W substituting for Ti in ZrTiPb2 [Pmma] (25% W) was studied in TPSS, where its density of states within about 0.4 eV of the Fermi energy equals 0.715 states/eV per atom.
Within PBEsol, the neutral Te vacancy (V_Te) in ordered Ta0.5Nb0.5SeTe [P-6m2] (24 atoms per supercell) (remark: doubtful) is found to have a density of states within about 0.4 eV of the Fermi energy of 0.690 states/eV per atom.